With HSE06, we obtain for Al2 Co3 Si1 (space group P4/mmm) a computed band gap E_g of 0.00 eV.
Calculations on Al2 Cu1 Ni3 (space group P4/mmm) with LAK (remark: doubtful: the average over energy may be far from the value at the Fermi level itself, and can even change the other way) yield an average DOS within approximately ±0.4 eV of the Fermi level of 0.451 states/eV per atom.
With r2SCAN+rVV10, we obtain for Bi incorporated on the Zn sublattice in spinel zinc gallate (1 in every 4 substituted) a computed largest energy gap near the Fermi level of 2.101 eV and a computed HOMO-LUMO energy gap ΔE_HL of 0.000 eV.
Calculations on Rb2CaZn2SeS3 (space group Cm) with SevenNet-0 (machine-learned potential) yield a transverse elastic wave velocity in the polycrystal of 1.920 km/s and a Debye temperature from elastic constants of 213.3 K.
With SevenNet-l3i5 (machine-learned potential), we obtain for Ni2AgSi (space group P4/mmm) a ΔH_f of -0.26 eV/atom.
With HSE06+D3, we obtain for a 2D sheet of As1 O3 Sb1 (space group P21/c) (2-layer stack) a CBM depth below vacuum of 1.68 eV.
With r2SCAN, we obtain for the (100) surface of Ir1 V5 (space group Cmmm) (8.5-Å-thick slab) an electron work function of 4.88 eV.
Calculations on the (110) surface of S2 Se1 Zn3 (space group Cmc21) (3.8-Å-thick slab) with vdW-DF2 yield an ionisation energy of 6.44 eV.
Calculations on the (010) surface of Ag1 Cu1 Ni1 Sn1 (space group Ama2) (4.5-Å-thick slab) with r2SCAN+rVV10 yield an average DOS within approximately ±0.2 eV of the Fermi level of 0.458 states/eV per atom.
Calculations on the (010) surface of double perovskite LiLa2NbO6 (11.5-Å-thick slab) with r2SCAN yield a CBM depth below vacuum of 2.23 eV.
Calculations on a neutral missing O atom (site 2 of 4) in ordered Mg0.625Zn0.375O (space group P2/m) (32-site supercell) with PBEsol (remark: doubtful: the cell may not be fully relaxed) yield a computed largest energy gap near the Fermi level of 1.623 eV and a computed HOMO-LUMO energy gap ΔE_HL of 1.623 eV.
With HSE03, we obtain for the (0001) surface of Co3 Rh1 (space group P63/mmc) (8.1-Å-thick slab) a computed band gap E_g of 0.00 eV.
Calculations on a neutral Pt antisite on the Ti site (13-fold site) in Ge2 Pt1 Ti6 (space group P-62m) (27-site supercell) with BEEF-vdW yield an average DOS within approximately ±0.4 eV of the Fermi level of 1.018 states/eV per atom.
With BEEF-vdW, we obtain for Al1 Cu2 Ga1 Pd2 Zr2 (space group P-4m2) an average DOS within approximately ±0.4 eV of the Fermi level of 0.416 states/eV per atom.
Calculations on a thin (11-20)-oriented layer of LiBr (lithium bromide) (around 8 angstroms thick, outermost bromine swapped out for fluorine) with PBEsol+D3(BJ) yield a computed band gap E_g of 4.88 eV.
Calculations on C2 N2 Ti3 V1 (space group P4/mmm) with r2SCAN+SOC yield an average DOS within approximately ±0.4 eV of the Fermi level of 0.430 states/eV per atom.